We ran PET-MAD-S 1.6 (machine-learned potential) on a neutral missing Nb atom (VNb) (site 5 of 6) in triclinic Nb10Ga3Sn3 in P1 (32-atom supercell, elemental reference states) and found that its defect formation energy is 1.97 eV.
When a neutral Mg self-interstitial (Mg_i) in monoclinic Ca3Mg7Ag4 in C2/m (42-atom supercell, elemental reference states) is calculated with hybrid DFT (HSE06) (remark: doubtful: it includes the strain energy of another functional's geometry), the defect formation energy is 0.80 eV.
We ran WC on neutral antisite Pt on the La sublattice (PtLa) in hexagonal La3Pt2In3 in P-62m (24-atom supercell, elemental reference states) (remark: doubtful: it includes the strain energy of another functional's geometry) and found that its defect formation energy is 2.52 eV.
We ran hybrid DFT (HSE06) on neutral antisite Sb on the Sc sublattice (SbSc) in orthorhombic Sc2CrSbO8 in Cmmm (24-atom supercell, elemental reference states) (remark: doubtful: it includes the strain energy of another functional's geometry) and found that its defect formation energy is 2.53 eV.
When a neutral missing La atom (VLa) (next to 12 La) in cubic MgLa7 in Fm-3m (32-atom host supercell, Mg-rich regime) is calculated with DFT (r2SCAN), the defect formation energy is 1.57 eV.
When a neutral missing Ti atom (VTi) (next to 2 C and 3 O) in monoclinic Ti8C4O3 in C2/m (30-atom supercell, elemental reference states) is calculated with MACE-MPA-0 (machine-learned potential), the defect formation energy is 2.89 eV.
We ran DFT (LDA) on a neutral missing Zr atom (VZr) (16-fold site) in monoclinic Zr4SiC2 in P2_1/m (28-atom supercell, elemental reference states) (remark: doubtful: it includes the strain energy of another functional's geometry) and found that its defect formation energy is 4.67 eV.
When neutral antisite Cr on the Mo sublattice (Cr_Mo) in orthorhombic V4MoCr3 in Pmmm (32-atom supercell, elemental reference states) is calculated with hybrid DFT (HSE06) (remark: doubtful: it includes the strain energy of another functional's geometry), the defect formation energy is 1.18 eV.
We ran DFT (r2SCAN) on a neutral Bi-on-Pd antisite (site 2 of 5) in ZrPd14Bi in P4/mmm (32-atom cell, from the pure elements) and found that its defect formation energy is -0.84 eV.
When a neutral missing Pt atom (VPt) (next to 4 Ni and 8 Pt) in tetragonal FePt2Ni in P4mm (32-atom supercell, elemental reference states) is calculated with PET-OMat-S (machine-learned potential), the defect formation energy is 1.43 eV.
We ran r2SCAN+SOC on a neutral missing Hf atom (VHf) (next to 5 Hf, 1 Nb and 8 Zn) in tetragonal Hf4NbZn5 in P4/mmm (40-atom supercell, elemental reference states) (remark: doubtful: it includes the strain energy of another functional's geometry) and found that its defect formation energy is 1.83 eV.
We ran AM05 on a neutral missing Sn atom (VSn) (site 5 of 5) in tetragonal La3ScSn12 in P4/mmm (32-atom supercell, elemental reference states) (remark: doubtful: it includes the strain energy of another functional's geometry) and found that its defect formation energy is 0.82 eV.
We ran WC on a neutral missing Zn atom (VZn) in cubic ZnGaBi in F-43m (24-atom supercell, elemental reference states) (remark: doubtful) and found that its defect formation energy is -0.01 eV.
We ran hybrid DFT (HSE06) on a neutral missing S atom (VS) in triclinic Pb6S2Se3Te in P-1 (36-atom supercell, elemental reference states) (remark: doubtful: it includes the strain energy of another functional's geometry) and found that its defect formation energy is 2.25 eV.
When a neutral missing Pb atom (VPb) (site 1 of 3) in orthorhombic ordered PbS0.8Te0.2 in Immm (30-atom supercell, elemental reference states) is calculated with DFT-PBEsol, the defect formation energy is 1.84 eV.
We ran PET-MAD-S 1.6 (machine-learned potential) on a neutral Mo vacancy (next to 2 Mo and 6 W) in W3Mo5 in Im-3m (32-atom cell, W-rich) and found that its defect formation energy is 3.24 eV.
When a neutral missing Ga atom (VGa) in tetragonal Zr4GaSb in P4/mcc (24-atom supercell, elemental reference states) is calculated with PET-MAD-S 1.6 (machine-learned potential), the defect formation energy is 2.90 eV.
We ran DFT (r2SCAN) on neutral antisite Ti on the Cr sublattice (TiCr) in tetragonal TiCrN in P4/nmm (24-atom supercell, elemental reference states) and found that its defect formation energy is -0.26 eV.
We ran rVV10 on a neutral missing Te atom (VTe) (site 1 of 2) in monoclinic Pt5S2Se6Te2 in Cm (30-atom supercell, elemental reference states) and found that its defect formation energy is 1.57 eV.
We ran MACE-MPA-0 (machine-learned potential) on a neutral missing Cu atom (VCu) in monoclinic Ni8CuSn2Sb in Cm (48-atom supercell, elemental reference states) and found that its defect formation energy is 0.44 eV.
We ran MACE-MPA-0 (machine-learned potential) on a neutral missing O atom (VO) in tetragonal YRuPO in P4/nmm (32-atom supercell, elemental reference states) and found that its defect formation energy is 5.51 eV.
We ran r2SCAN+D4 on a neutral O interstitial defect (O_i) in rhombohedral ordered GaP0.375As0.625 in R3m (48-atom supercell, elemental reference states) (remark: doubtful: it includes the strain energy of another functional's geometry) and found that its defect formation energy is -1.66 eV.
We ran r2SCAN+SOC on neutral antisite Ru on the Ga sublattice (RuGa) in tetragonal Ru2PtGa4 in I4/mmm (28-atom supercell, elemental reference states) (remark: doubtful: it includes the strain energy of another functional's geometry) and found that its defect formation energy is 1.95 eV.
When a neutral missing La atom (VLa) in tetragonal La2Ir3PtSn4 in P-4m2 (30-atom supercell, elemental reference states) is calculated with rev-vdW-DF2 (remark: doubtful: it includes the strain energy of another functional's geometry), the defect formation energy is 4.19 eV.